* ZnN₆ (space group C2, #5), point defect F_N (site 4 of 8), with 8.33% fluorine: HSE06 a 11.14 Å, c-axis lattice parameter 7.277 Å, average distance from the impurity site to the 2 nearest atoms 1.516 Å, relative change in volume per atom -0.428 %
* (100) ScHfAg surface (space group Pnma, #62), 9.5 Å thick layer: HSE06 work function Φ 3.52 eV
* (010) ordered Sn₀.₄Ge₀.₆S₀.₄Se₀.₆ surface (space group Cm, #8), 5.9 Å thick layer: PBEsol γ_surf 0.41 J m⁻²
* chalcopyrite zinc tin arsenide (space group I-42d, #122), point defect Se_Zn, 1/10 substitution: r2SCAN a 5.889 Å, c-axis lattice parameter 11.86 Å, average distance from the impurity site to the 4 nearest atoms 2.765 Å, relative change in volume per atom 1.716 %